Simulation summary

According to r²SCAN on HSE06 geometries, iridium on the zirconium site in baddeleyite (zirconium oxide) (charge -2, spin 1/2, about C1 symmetry, nucleus: Zr with 7 O at 2.05 to 2.34 Å, 3.63 Å from the atom with the most spin) (remark: not checked against measurements; this charge is never the stable one; the sign means little, as η is near 1) has a C_Q(⁹¹Zr) of 27.8 MHz.